Calculated properties

1. bare Rh(111), C atom (bonded to 3 H and N; one of 6 alike) of intact adsorbed SiH(NMe2)3, coverage 1.01 per nm²: PBEsol ΔSCF on r2SCAN+rVV10 geometries (remark: its lab check passed, but had no case like this; partly dissociated, with a bond stretched by over 18%; at best metastable, as a reacted form is lower) Fermi-referenced C 1s XPS binding energy calibrated to a single measured peak 284.84 eV
2. MoBr4 bound to the silicon-terminated (10-11) face of hexagonal-phase MoSi2: rev-vdW-DF2 (remark: this method missed its lab check on binding energies; the surface itself rearranges) adsorption Gibbs free energy ΔG_ads(T, p) at T = 200 °C and p = 10 Pa, harmonic approximation -1.78 eV, adsorption Gibbs free energy ΔG_ads(T, p) at T = 300 °C and p = 10 Pa, harmonic approximation -1.48 eV, adsorption Gibbs free energy ΔG_ads(T, p) at T = 400 °C and p = 10 Pa, harmonic approximation -1.18 eV